Calculated properties

HfGeTe3 (space group Pnma); r2SCAN with spin-orbit coupling; E_inv (r2SCAN, negative for inverted bands): 0.62 eV
Y2Sc2Ga2O (space group I4/mmm); hybrid DFT (HSE06); density: 4.93 g/cc; formation energy with respect to competing phases: -55 meV atom⁻¹
NaLuCu6O8 (space group Pm-3); r2SCAN+U; bulk modulus B: 165 GPa
TlY5Te5 (space group Cm); DFT (r2SCAN); mean atomic volume: 32.1 Å³/atom
HgPt2Te3 (space group P-3m1); r2SCAN+rVV10; mean atomic volume: 24.6 Å³/atom
GaO (space group Imm2); strained cells' levels (r2SCAN, without spin-orbit coupling); electron deformation potential: 7.3 eV
La3GdO (space group Pm-3m); Boltzmann equation in r2SCAN; fraction of the phonon thermal conductivity carried by interband tunneling at room temperature (r2SCAN BTE): 2.00 %; mean relative phonon linewidth at room temperature (BTE, r2SCAN): 1.20 %
Ba3PdIn2 (space group C2/c); DFT (r2SCAN); mean atomic volume: 38.1 Å³/atom
NdZnGa3 (space group I-4m2), (110) surface plane; DFT (r2SCAN); work function: 3.96 eV
stannite Cu2ZnSiTe4; MPB, on r2SCAN with the gap of HSE06; minimum waveguide pitch (two guides, λ = 1550 nm): 1079 nm
Y4Se3 (space group Cmmm); DFT (r2SCAN); calculated electronic band gap: 0.00 eV
In8SbAs7 (space group F-43m), (110) surface plane; DFT (r2SCAN); surface energy σ: 0.54 J/m^2
CdPo (space group F-43m), (331) surface plane; DFT (r2SCAN); surface energy σ: 0.30 J/m^2
Ta3NbC4 (space group Cmmm); DFT (r2SCAN); density: 12.72 g/cc; formation energy with respect to competing phases: 8 meV atom⁻¹; DOS at EF: 0.31 per eV per atom
Cu3In (space group P63/mmc); r2SCAN, from the optical spectrum; ħω_p (Drude): 8.39 eV
La4P3Se (space group Cmmm); isotropic Eliashberg theory in r2SCAN; isotropic Eliashberg Tc: 0.0 K